| Compound | Symmetry | Case | Theory | Ag vacancy migration barrier along the lowest-energy path [eV] |
|---|---|---|---|---|
| Ag3SbS4 | Pmn21 | ion: Ag, by: vacancy, directions: 1 | r2SCAN (on a learned potential's structures, which DFT didn't relax again where its forces were small, with any size correction from that potential's own relaxations) | 0.39 |